DFT results

CaBe$_{2}$N$_{2}$ [I4/mcm, No. 140] | DD-r²SCANH | calculated energy gap: 4.43 eV
Hf$_{2}$Sn [P6$_{3}$/mmc, No. 194] | r²SCAN+rVV10 | intermediate-to-maximum principal plasma frequency ratio: 0.61 | solar absorptivity of a planar surface: 42 % | daylight transmittance at a film thickness of 10 nm: 24 % | −ε$_{1}$/ε$_{2}$ at 633 nm: 0.00 | R(633 nm): 54 % | polarised reflectance contrast ΔR at 633 nm: 7 points
Gd$_{3}$AlO$_{6}$ [Cmc2$_{1}$, No. 36] | Boltzmann equation in r²SCAN | off-diagonal share of the lattice thermal conductivity at 300 K from r2SCAN Boltzmann transport: 7.53 % | mean fractional phonon linewidth at T = 300 K from r²SCAN Boltzmann transport calculations: 1.97 %
MgV$_{2}$Mo$_{2}$S$_{8}$ [Imm2, No. 44] | r2SCAN meta-GGA | maximum atomic magnetic moment μ$_{max}$: 1.64 Bohr magnetons | net magnetization: 0.00 T | energetic preference for ferromagnetism over the lowest-lying alternative ordering: -11 meV per magnetic atom
Cu2BeSiTe4 [I-42m] | HSE06 hybrid DFT | electron Fermi-surface complexity factor calculated with the HSE06 hybrid functional: 1.9 | HSE06 electron effective mass along the lightest direction: 0.24 m_e | largest principal electron effective mass (HSE06): 0.43 m_e | minimum vertical separation between the two lowest conduction bands near the CBM (HSE06): 1.44 eV | assured electron Fermi-surface complexity factor N$_{v}$*K* at the HSE06 level: 1.9 | assured DOS mass m$_{d}$* for electrons from HSE06: 0.44 m_e
Zn$_{2}$PbSiAs$_{4}$ [I$\bar{4}$, No. 82], temperature: 900, bands: hse06, doping: 19 | Boltzmann transport in two models of scattering (r²SCAN's bands fitted to HSE06's, with spin-orbit coupling) | two-signed Seebeck coefficient at 900 K: -166 μV K⁻¹
Ba$_{3}$Sb$_{2}$S$_{7}$ [C2/c, No. 15] | HSE06 hybrid DFT | calculated energy gap: 2.77 eV
Ti$_{5}$Al$_{2}$C$_{3}$ MAX phase, (10$\bar{1}$1) face | r2SCAN meta-GGA | surface energy σ: 2.31 J/m2
Mg$_{2}$Pd$_{3}$In$_{3}$ [R$\bar{3}$m, No. 166] | r2SCAN meta-GGA | shear modulus: 30 GPa | E: 80 GPa
thulium oxide iodide [P4/nmm, No. 129] | r²SCAN+D4 | formation energy: -3.08 eV atom⁻¹
NaIn$_{2}$Sn$_{3}$ [P$\bar{3}$m1, No. 164] | r²SCAN+rVV10 | ρ: 6.54 g/cm^3 | decomposition energy ΔE$_{d}$ (compound minus competing phases): 100 meV atom⁻¹ | cohesive energy of the solid: 2.85 eV atom⁻¹ | DOS at E$_{F}$: 0.46 per eV per atom
K$_{4}$BeAs$_{2}$ [R$\bar{3}$m, No. 166] | r2SCAN meta-GGA | shear modulus: 8 GPa | E: 20 GPa
cadmium metagermanate [C2/c, No. 15] | r²SCAN with independent particles and HSE06's gap, where absorption reaches 1 per μm (remark: by direct transitions alone, 0.50 eV above the indirect gap) | photon energy at α = 1 × 10⁴ cm⁻¹: 3.82 eV
Li$_{3}$FeV$_{4}$O$_{12}$ [C2, No. 5] | r²SCAN+U, with HSE06's ε∞ | highest zone-centre phonon wavenumber with the longitudinal-optical (LO) correction: 973 cm^-1 | maximum refractive index n over all polarization directions: 2.14
normal spinel magnesium thioindate, (310) face | r²SCAN+rVV10 | surface energy σ: 0.72 J/m2
ScAlO3 perovskite [Pnma], temperature: 300 | Boltzmann equation in the hybrid HSE06 | direction-averaged lattice thermal conductivity κ$_{lat}$ at 300 K from the HSE06 phonon BTE: 10.88 W m⁻¹ K⁻¹ | κ$_{L}$ along the lowest-κ direction at 300 K (HSE06, BTE): 10.11 W m⁻¹ K⁻¹ | lattice thermal conductivity anisotropy ratio κ$_{max}$/κ$_{min}$ at 300 K (BTE, HSE06): 1.15 | mean relative phonon linewidth at 300 K (BTE, HSE06): 1.30 % | wave-like tunneling fraction of κ$_{L}$ at 300 K from the Boltzmann transport equation with HSE06: 6.21 %
HfPdCuIn [F$\bar{4}$3m, No. 216] | r²SCAN+rVV10 | cell volume per atom: 16.6 Å^3/atom
zinc diarsenide [P2$_{1}$/c, No. 14] | r2SCAN meta-GGA | r2SCAN electronic dielectric constant: 11.38
AcCdIn [C2/m, No. 12] | r2SCAN meta-GGA | shear modulus: 30 GPa | E: 75 GPa
K$_{5}$Hg$_{2}$Te$_{5}$ [C2/m, No. 12] | r²SCAN+rVV10 | shear modulus: 8 GPa | E: 21 GPa
AgFe$_{2}$V$_{3}$O$_{12}$ [P$\bar{1}$, No. 2] | r²SCAN+U | ρ: 3.86 g/cm^3 | decomposition energy ΔE$_{d}$ (compound minus competing phases): 61 meV atom⁻¹
SmRuH$_{4}$ [Cmcm, No. 63] | HSE06+D3 (remark: 4f levels left out) | calculated energy gap: 0.00 eV
YFe$_{4}$Al [F$\bar{4}$3m, No. 216] | r2SCAN meta-GGA | cell volume per atom: 15.0 Å^3/atom
BiSc3S6 [Fdd2] | r²SCAN+rVV10 | cell volume per atom: 22.6 Å^3/atom
ZnInAlTe4 [I-4] | r2SCAN meta-GGA | shear modulus: 19 GPa | E: 47 GPa
Pt$_{2}$SnBi$_{3}$ [Pm, No. 6] | r²SCAN+rVV10, from the optical spectrum | ω$_{p}$,intra: 4.38 eV
magnesium nitride chloride [R$\bar{3}$m, No. 166] | HSE06 hybrid DFT | calculated minimum direct band gap: 3.65 eV
Ni$_{3}$O$_{4}$ [Cmmm, No. 65] | r²SCAN+U | ρ: 5.75 g/cm^3 | decomposition energy ΔE$_{d}$ (compound minus competing phases): 10 meV atom⁻¹
Ti$_{4}$MoRe$_{5}$ [P4/mmm, No. 123], (210) face | r2SCAN meta-GGA | surface energy σ: 3.34 J/m2
emplectite (BiCuS$_{2}$) | r2SCAN meta-GGA | compression modulus: 56 GPa
Sc$_{3}$AuO [Imma, No. 74], (100) face | r2SCAN meta-GGA | surface energy σ: 1.60 J/m2
ThTa$_{2}$O$_{7}$ [Imma, No. 74], (110) face | r²SCAN+rVV10 | surface energy σ: 0.94 J/m2